Computed values

Calculations on rhombohedral HgSSeZn(11-20) surface [R3m, #160] (thickness t = 4.1 Å) with PBEsol yield an electron affinity χ of 4.0 eV.